cubic InZnNiTi (#216)
functional: r²SCAN
V/N: 15.1 Å^3/atom

monoclinic In3Pd6Ag3AuNi2 (#8)
functional: MACE-MPA-0 (machine-learned potential)
V/N: 17.0 Å^3/atom

cubic SnCr4S8 (#216)
functional: r²SCAN
V/N: 20.0 Å^3/atom

La4Ti2N4TeS3 (Amm2)
functional: HSE06
V/N: 19.1 Å^3/atom

trigonal Pb2Sc6S (#164)
functional: PBEsol
V/N: 21.8 Å^3/atom

layered LiMoO2 (R-3m)
functional: PET-MAD-S 1.6 (machine-learned potential)
V/N: 8.9 Å^3/atom

monoclinic Zn3Cd3S4Se2 (#8)
functional: BEEF-vdW
V/N: 24.5 Å^3/atom

tetragonal GaRh2BaAs (#107)
functional: PBEsol
V/N: 20.4 Å^3/atom